First-principles data

1. triclinic iron titanium vanadium oxide FeTi2VO7 in P-1: r2SCAN+U formation energy -2.7 eV per atom
2. hexagonal BCLi in P63/mmc: rev-vdW-DF2 formation energy -0.4 eV per atom
3. tetragonal strontium molybdenum oxide Sr3Mo4O13 in I4/mmm: r²SCAN formation energy -2.5 eV per atom
4. orthorhombic BrN3SZr3 in Cmcm: r²SCAN formation energy -1.8 eV per atom
5. rhombohedral silver gold iridium oxide AgAuIr2O4 in R-3m: vdW-DF3-opt2 formation energy -0.4 eV per atom
6. hexagonal zirconium cobalt zinc hydride Zr3Co3Zn3H2 in P-62m: r²SCAN formation energy -0.3 eV per atom
7. tetragonal potassium bismuth oxide K3BiO4 in I-42m: GGA-PBE formation energy -1.3 eV per atom
8. triclinic B2HLiO5Zn in P1: r²SCAN formation energy -2.2 eV per atom